At the CCSD(T)//ωB97X-D3(BJ) level, the gas-phase ion-pair formation e⁻ + NbMe → Nb⁺ + CH3⁻ + e⁻ (remark: not checked against measurements; an atom's spin-orbit lowering may be too small) shows a 0 K thermochemical threshold energy of 9.24 eV.